AgNCO (P21/m), sheet, 1 layer by vdW-DF-C09 -> ionization energy 7.10 eV
CsLiPbSe2 (C2/m, monoclinic), (110) facet, 8.6 Å film by HSE03+SOC -> ionization energy 4.23 eV
Al5PAsSb3 (Imm2), (010) surface, 8.4 Å film by PBEsol -> ionization energy 4.85 eV
KZnP, (11-20) surface slab, about 10 Å thick (on the ordered crystal's own axes) by SCAN+rVV10 -> ionization energy 3.82 eV
orthorhombic CaZrO3 (Pnma, orthorhombic), (001) facet, 5.6 Å film by r2SCAN -> ionization energy 5.85 eV
MgCN2, (11-20) surface slab, about 8 Å thick, with Cd for the outermost Mg by HSE06 -> ionization energy 5.62 eV
rock-salt AgBr (Fm-3m), (110) surface, 14.0 Å film by r2SCAN -> ionization energy 5.68 eV; vs lab value: AgBr (Fm-3m): ionisation energy = 6 eV (photoemission threshold)
Li2YO6I (R-3), (11-20) surface, 10.3 Å film by LDA -> ionization energy 6.88 eV
AlP3 (R-3m, rhombohedral), (11-20) facet, 10.6 Å film by HSE06 -> ionization energy 5.43 eV
In3P2Sb (Cmc21), (110) surface, 4.2 Å film by PBEsol -> ionization energy 5.39 eV
HfZrO4 (I4_1/amd, tetragonal), (110) facet, 5.3 Å film by HSE12s -> ionization energy 5.29 eV
Pb2SSe (P4/nmm, tetragonal), (101) facet, 12.3 Å film by HSE06 -> ionization energy 4.88 eV
K2MgGeS4 (I-42m, tetragonal), (100) facet, 3.8 Å film by PBEsol -> ionization energy 5.92 eV
NdZnAsO (P4/nmm, tetragonal), (100) facet, 4.0 Å film by EV93 -> ionization energy 3.80 eV
MgHgS2 (Pmc2_1, orthorhombic), (110) facet, 10.6 Å film by PBEsol+D3(BJ) -> ionization energy 6.07 eV
Fr2AsOF5 (I4mm, tetragonal), (100) facet, 9.5 Å film by LDA -> ionization energy 6.04 eV
CoC4N2H4Cl2, Si substituting for C in a sheet, 1 in 8 by HISS (remark: doubtful: the run may have ended in a false, metastable or unconverged electronic or spin state) -> ionization energy 6.67 eV
SrLa2S2F4 (I4/mmm, tetragonal), (100) facet, 8.0 Å film by HISS -> ionization energy 5.88 eV
VSe2H (R3m, rhombohedral), 2D slab, 3 layers by vdW-DF3-opt1 -> ionization energy 5.68 eV
K2NaRhF6 (Fm-3m, cubic), (110) facet, 8.9 Å film by r2SCAN -> ionization energy 5.51 eV
MgGa2GeO6 (C2/c, monoclinic), (110) facet, 12.9 Å film by PBEsol -> ionization energy 7.42 eV
In2Te5(II) (C2/c, monoclinic), 2D slab, 1 layer by vdW-DF-cx -> ionization energy 5.12 eV
K3LaBr6 (R-3, rhombohedral), (11-20) facet, 8.2 Å film by HSE06 -> ionization energy 6.90 eV
CsBi2F7, (100) surface slab, about 7 Å thick (on the ordered crystal's own axes), with H for the outermost F by HSE06 -> ionization energy 7.40 eV